{"formula": "NbHfVC3", "sg": "P3m1, No. 156", "case": "(11-20) surface plane, 7.8 Å thick", "xc": "HSE12s", "work function Φ [eV]": 3.65}
{"formula": "Bi4Y5S", "sg": "I4/m, No. 87", "case": "(110) surface plane, 20.4 Å thick", "xc": "GGA-PBEsol", "work function Φ [eV]": 3.94}
{"formula": "Sn2La2Sr", "sg": "P4/mbm, No. 127", "case": "(100) surface plane, 13.5 Å thick", "xc": "AM05", "work function Φ [eV]": 3.00}
{"formula": "Sn3Pd2Ca3", "sg": "C2/m, No. 12", "case": "(010) surface plane, 11.5 Å thick", "xc": "HSE06", "work function Φ [eV]": 4.02}
{"formula": "RhNb8", "sg": "I4/mmm, No. 139", "case": "(110) surface plane, 20.5 Å thick", "xc": "LDA", "work function Φ [eV]": 4.36}
{"formula": "D024 Pt3Zr", "sg": "P6_3/mmc, No. 194", "case": "(0001) surface plane, 16.2 Å thick", "xc": "SG4", "work function Φ [eV]": 4.92}
{"formula": "PbTe3", "sg": "P4/nmm", "case": "(100) surface, 13.4 Å film", "xc": "rev-vdW-DF2", "work function Φ [eV]": 4.61}
{"formula": "Ni3B", "sg": "I-4", "case": "(100) surface, 8.3 Å film", "xc": "r2SCAN+rVV10", "work function Φ [eV]": 4.92}
{"formula": "MnBSi", "sg": "P2_1/m, No. 11", "case": "(010) surface plane, 5.7 Å thick", "xc": "r²SCAN", "remark": "doubtful", "work function Φ [eV]": 4.58}
{"formula": "LaPSe", "sg": "Pnma", "case": "(010) surface, 11.6 Å film", "xc": "LDA", "work function Φ [eV]": 4.32}
{"formula": "InCu2Lu2", "sg": "P4/mbm, No. 127", "case": "(100) surface plane, 7.2 Å thick", "xc": "GGA-PBEsol", "work function Φ [eV]": 3.46}
{"formula": "Al2Au3", "sg": "Pnma, No. 62", "case": "(100) surface plane, 6.0 Å thick", "xc": "BLYP", "work function Φ [eV]": 3.96}
{"formula": "GaRu3Ti2", "sg": "P4/mmm, No. 123", "case": "(101) surface plane, 11.5 Å thick", "xc": "r2SCAN+SOC", "work function Φ [eV]": 3.67}
{"formula": "Zn2Mg", "sg": "C2/c, No. 15", "case": "(001) surface plane, 9.7 Å thick", "xc": "r²SCAN", "work function Φ [eV]": 3.80}
{"formula": "1T-Ta2CS2", "sg": "P-3m1", "case": "sheet, 2 layers", "xc": "HSE12", "remark": "doubtful", "work function Φ [eV]": 5.61}
{"formula": "HfMoSn2Se8", "case": "Bi substituting for Sn in a sheet, 1 in 6", "xc": "GGA-PBEsol", "remark": "doubtful: a reported test of magnetic order or of stability may not show what is said of it", "work function Φ [eV]": 5.27}
{"formula": "Zn2BaAsSb", "sg": "P4/nmm, No. 129", "case": "(100) surface plane, 7.3 Å thick", "xc": "mBEEF", "work function Φ [eV]": 3.75}
{"formula": "GaPtMg2Sr", "sg": "I4mm, No. 107", "case": "(100) surface plane, 4.4 Å thick", "xc": "HSE06", "work function Φ [eV]": 2.77}
{"formula": "GaCoRuGe", "sg": "F-43m, No. 216", "case": "(110) surface plane, 4.2 Å thick", "xc": "r2SCAN+rVV10", "work function Φ [eV]": 4.73}
{"formula": "Ti2Se3", "sg": "R-3c, No. 167", "case": "(10-11) surface plane, 10.3 Å thick", "xc": "LDA", "work function Φ [eV]": 5.09}
{"formula": "Ba4AsP", "sg": "P4/mmm", "case": "(101) surface, 17.6 Å film", "xc": "HSE06", "work function Φ [eV]": 1.93}
{"formula": "Tl2Pd", "sg": "I4/mcm, No. 140", "case": "(101) surface plane, 8.7 Å thick", "xc": "HSEsol+SOC", "work function Φ [eV]": 4.07}
{"formula": "chromium monogermanide", "sg": "P6/mmm, No. 191", "case": "(10-10) surface plane, 5.7 Å thick", "xc": "GGA-PBEsol", "remark": "doubtful", "work function Φ [eV]": 4.42}
{"formula": "TaHfC2", "sg": "P4/nmm, No. 129", "case": "(101) surface plane, 9.0 Å thick", "xc": "r²SCAN", "work function Φ [eV]": 4.28}